Calculated properties

Within HSE06 + spin-orbit coupling, p-type conduction in Al1 Na3 P2 (Ibam, No. 72) is found to have a Seebeck coefficient at 300 K (doping 1e+18 per cm³) of 679 μV/K, a Seebeck coefficient at 300 K (doping 1e+19 per cm³) of 481 μV/K, a Seebeck coefficient at 300 K (doping 1e+20 per cm³) of 283 μV/K and a Seebeck coefficient at 300 K (doping 1e+21 per cm³) of 103 μV/K. Within r2SCAN + spin-orbit coupling, conduction electrons in Bi2 Cu1 S5 Sc1 (Cmc21, No. 36) (remark: The undoped crystal's own electrons and holes change the coefficient by 10 μV/K or more up to 10¹⁹ per cm³ at 900 K, and the second set's often at heavier doping and lower temperature too. Those values hang on the gap, and on giving electrons and holes the same relaxation time. r2SCAN usually makes a gap too narrow. HSE06 gives these bands a gap of 1.32 eV) is found to have a Seebeck coefficient at 300 K (doping 1e+18 per cm³) of -476 μV/K, a Seebeck coefficient at 300 K (doping 1e+19 per cm³) of -286 μV/K, a Seebeck coefficient at 300 K (doping 1e+20 per cm³) of -149 μV/K and a Seebeck coefficient at 300 K (doping 1e+21 per cm³) of -45 μV/K. P-type conduction in Bi3 Nb1 O7 (C2221, No. 20) was studied in HSE06 + spin-orbit coupling, where its Seebeck coefficient at 300 K (doping 1e+18 per cm³) equals 677 μV/K, its Seebeck coefficient at 300 K (doping 1e+19 per cm³) equals 479 μV/K, its Seebeck coefficient at 300 K (doping 1e+20 per cm³) equals 286 μV/K and its Seebeck coefficient at 300 K (doping 1e+21 per cm³) equals 113 μV/K. P-type conduction in Bi1 F1 O3 S1 (P21/m, No. 11) was studied in HSE06 + spin-orbit coupling, where its Seebeck coefficient at 300 K (doping 1e+18 per cm³) equals 652 μV/K, its Seebeck coefficient at 300 K (doping 1e+19 per cm³) equals 454 μV/K, its Seebeck coefficient at 300 K (doping 1e+20 per cm³) equals 260 μV/K and its Seebeck coefficient at 300 K (doping 1e+21 per cm³) equals 90 μV/K.